First-principles data

1. ordered Ta0.75Nb0.25Ni3 (P4/mmm): r2SCAN incompressibility 241 GPa